Simulation summary

With DFT (PBEsol), we obtain for Vac$_{Mn}^{0}$ (next to 3 Se and 3 Te) in Mn$_{3}$SeTe$_{2}$ (P-3m1) (24-atom host supercell) a mean radial shift ⟨Δr⟩ of the defect's first neighbours (negative if inward) of 0.030 angstrom and a maximum atomic displacement in the host lattice of 0.066 angstrom.
With DFT-LDA, we obtain for a neutral Mn vacancy in MnFeCoSi (F-43m) (32-atom cell, from the pure elements) a formation enthalpy of 0.6 eV.
With DFT (PBE), we obtain for Ta$_{2}$O$_{5}$ (tantalum pentoxide) (Cmmm) a lattice parameter a of 3.866 angstrom, a b-axis lattice constant of 13.14 angstrom, a cell parameter along the c axis of 3.886 angstrom, a ρ of 7.434 g/cm³, an average nearest-neighbour interatomic distance of 1.947 angstrom and a smallest interatomic separation of 1.912 angstrom. In the lab, Ta2O5 (α (tetragonal)) shows a density of 8.37 g/cm³ (296 K).
With r2SCAN meta-GGA, we obtain for Cd$_{Mg}^{0}$ in MgCdZn$_{2}$O$_{4}$ (Pm) (32-atom host supercell) a mean radial shift ⟨Δr⟩ of the defect's first neighbours (negative if inward) of 0.203 angstrom and a maximum atomic displacement in the host lattice of 0.226 angstrom.
With PET-OMAD-S (machine-learned potential), we obtain for Nb$_{6}$B$_{3}$C (Amm2) a Voigt–Reuss–Hill shear modulus of 152.7 GPa, a Young's modulus E in the Hill approximation of 375.0 GPa, a frequency of the highest optical mode at Γ in the computed cell of 618.8 cm⁻¹, a mixing energy relative to Nb$_{3}$B$_{2}$ and Nb$_{3}$C$_{2}$ in the P4/mbm structure of -15.30 meV atom⁻¹, a Poisson's ratio (Voigt–Reuss–Hill average) of 0.228 and a polycrystalline longitudinal sound velocity of 7.276 km/s.
Calculations on Ni substituting for Au (next to 12 Au) in CuAu7 (Fm-3m) (14.3% Ni) with DFT (PBE) yield a N(E) within ~0.4 eV of E$_{F}$ of 0.489 states/eV per atom.
Calculations on Bi$_{4}$Sb$_{4}$Se$_{6}$Te$_{5}$S (Pm) with PBE+D3 yield an electron effective mass m* of 0.24 m_e.
With DFT-LDA, we obtain for the (110) AlFe$_{2}$Si surface (Fm-3m) (film thickness 7.9 Å) (remark: doubtful) a N(E) within ~0.2 eV of E$_{F}$ of 1.252 states/eV per atom.
With HSE06@PBE, we obtain for the (11-20) ordered In$_{0.5}$Ga$_{0.5}$P surface (P3m1) (film thickness 8.0 Å) an electron affinity (EA) of 3.5 eV.
Calculations on Fe3NiB4 (Pm) with DFT (PBE) (remark: doubtful: it includes the strain energy of another functional's geometry) yield a ΔH$_{f}$ of -0.4 eV atom⁻¹.
Calculations on Vac$_{Y}^{0}$ (site 2 of 3) in B-type yttrium oxide (30-atom cell, O-rich growth conditions) with r2SCAN meta-GGA (remark: doubtful: it includes the strain energy of another functional's geometry) yield a formation enthalpy of 4.2 eV.
Calculations on the (11-20) TiCrC$_{2}$ surface (R-3m) (film thickness 5.9 Å) with r2SCAN meta-GGA yield a computed band gap of 0.0 eV.
With GLLB-SC, we obtain for ZnSiCS (R3m) a computed band gap of 2.0 eV.
Calculations on InAlSbAs (P3m1) with r2SCAN meta-GGA yield a lattice parameter a of 4.316 angstrom and a cell parameter along the c axis of 21.49 angstrom.
With DFT-LDA, we obtain for ordered AlAs$_{0.75}$P$_{0.25}$ (Pm) a frequency of the highest optical mode at Γ in the computed cell of 413.5 cm⁻¹ and a mixing energy relative to AlP and AlAs in the R-3m structure of 10.56 meV atom⁻¹.
Calculations on SnGe$_{4}$SeTe$_{4}$ (Cm) with r2SCAN+rVV10 yield a lattice parameter a of 7.237 angstrom, a b-axis lattice constant of 4.185 angstrom and a cell parameter along the c axis of 18.15 angstrom.
Calculations on a nanosheet of ordered Hf$_{0.5}$Zr$_{0.5}$S$_{2}$ (P2/m) (2 monolayers) with DFT (PBE) yield an ionization potential (IP) of 6.4 eV.
With DFT (PBE), we obtain for Y$_{4}$Al$_{2}$SnPbSi$_{4}$ (P-1) (remark: doubtful: it includes the strain energy of another functional's geometry) a mixing energy relative to Y$_{2}$AlSnSi$_{2}$ and Y$_{2}$AlPbSi$_{2}$ in the C2/m structure of 1.978 meV atom⁻¹.
With HSE06@PBE, we obtain for a slab model of the (110) surface of NaI (sodium iodide) (thickness ~11 Å, Ag replacing the outermost Na atoms) a computed smallest valence-to-conduction band gap at the same k-point of 2.818 eV.
Calculations on I$_{Te}$ in MnTe (manganese telluride) (P6$_{3}$/mmc) (1 of 16 replaced) with DFT (PBEsol) yield a N(E) within ~0.4 eV of E$_{F}$ of 1.116 states/eV per atom, a spin polarization near the Fermi level of -36.59 %, a total magnetic moment per cell of 41.2 μ_B and a maximum spin magnetic moment on a single atom of 3.087 μ_B.
Calculations on the (11-20) surface of Al2PAs (R3m) (17.7 Å film) with HSE06@PBE yield a computed smallest valence-to-conduction band gap at the same k-point of 2.143 eV.
With rVV10, we obtain for a nanosheet of ordered Sn$_{0.5}$Ge$_{0.5}$F$_{2}$ (P2$_{1}$) (layer count 1) an electron affinity (EA) of 2.6 eV.
With DFT (PBE), we obtain for diamond cubic Si (Fd-3m) a bulk modulus of 86 GPa. In the lab, it shows a bulk modulus of 98.8 GPa (300 K).
With PET-MAD-S 1.6 (machine-learned potential), we obtain for the (10-10) hcp aluminum surface (P6$_{3}$/mmc) (film thickness 7.4 Å) a specific surface energy of 1.0 J/m². In the lab, Al (Fm-3m) shows a mean surface energy of 0.98 J/m² (solid-vapor surface).